formula, space group, case, theory, remark, result
N1 Ta2, P3̄1m, V_Ta–C complex, r2SCAN+rVV10 on rescaled r2SCAN geometries, "not checked against measurements; the lowest interstitial has a host atom off its site, which may take a high barrier to reach; in the undisturbed crystal it would dissolve less, bind to vacancies more strongly and perhaps move faster", log10 of the vacancies per host atom needed to trap half of the C (100 °C) -2.8; log10 of the vacancies per host atom needed to trap half of the C (400 °C) -1.6; log10 of the vacancies per host atom needed to trap half of the C (800 °C) -1.1
gaseous Ti(NMe2)3(O2CH), -, name: tris(dimethylamido)(formato)titanium, binary-encounter-Bethe (BEB) theory on G0W0 levels//ωB97X-D3(BJ), not checked against measurements, total electron-impact ionization cross section at 70 eV 35.6 Å²; total electron-impact ionization cross section at 100 eV 35.0 Å²; total electron-impact ionization cross section at 200 eV 28.2 Å²; total electron-impact ionization cross section at 500 eV 16.8 Å²; total electron-impact ionization cross section at 1000 eV 10.2 Å²